Calculations on tetradymite-type Sb2SeTe2 (R-3m) (+2.25% uniaxial strain along [11-20]) with PBE+D3(BJ) yield an elastic strain energy of 2.625 meV/atom and an applied uniaxial stress (σ > 0 for tension) of 1.256 GPa.

With r²SCAN, we obtain for titanium carbide (P6_3/mmc, No. 194) (pressure: 10 GPa) a density of states at the Fermi energy of 0.135 states/eV per atom.

Calculations on Sr3SSe2 (P-6m2, No. 187) with PBE (remark: without LO-TO splitting) yield a highest Γ-point phonon frequency of 256 cm⁻¹.

Calculations on K3NaCr2O8 (P-3m1) (+2% biaxial strain in the (10-10) plane, other dimensions held) with PBEsol yield an average nearest-neighbor distance of 1.928 Å, a shortest Cr nearest-neighbour distance of 1.630 Å and a d_max from Cr to its first coordination shell of 1.657 Å.

Calculations on SbBP2 (P-3m1) with PBE+D2 (remark: doubtful: it includes the strain energy of another functional's geometry) yield a ΔH_f of 0.1 eV per atom.

With r²SCAN, we obtain for Sr4Nb2O9 (P-3m1, No. 164) (at the lattice parameters of Ba4Nb2O9) (remark: doubtful) a directional harmonic mean hole mass ⟨1/m_h*⟩⁻¹ of 2.037 m_0.

Calculations on In4GaAlP6 (Pm, No. 6) (-1.5% strain applied along the [100] axis) with PBE yield a lattice parameter a of 7.007 Å, a b of 4.123 Å, a lattice parameter c of 10.08 Å, a D_calc of 4.230 g/cm3, an average nearest-neighbor distance of 2.462 Å and a shortest P nearest-neighbour distance of 2.396 Å.

Calculations on ScGaAlN3 (Imm2) with PBEsol yield a directional harmonic mean hole mass ⟨1/m_h*⟩⁻¹ of 0.481 m_0.